Computed values

Compound & Case & Theory & Remark & Stable charge state across the 4H-SiC band gap [e] \\
\hline
Si dangling bond with three C neighbors and an added F atom near the polar 4H-SiC/SiO$_2$ interface & 0.8 Å into the 4H-SiC from interface 1, the Si face, (0001), of 4H-SiC against SiO2 & HSE06 & one site in one model; shallow levels aren't counted; a lower structure may be missing & 0.00 \\